Calculated properties

Compound  System  Theory  Remark  Energy of the relaxed post-impact slab and all outgoing species at rest, relative to the initial slab plus the isolated projectile [eV]
hydroxylated monoclinic HfO2(001), with 7.6 bridging OH per nm², after adding 7.6 HF per nm²  one impact of a neutral 25 eV Ar atom, incident along the normal, on a line that passes 1.80 Å from H 0.1 Å above the top and 0.96 Å from F 0.9 Å below the top, slab at 0 K  RPBE on r2SCAN geometries  not checked against measurements; a longer run might end differently; one trajectory, not a mean  0.46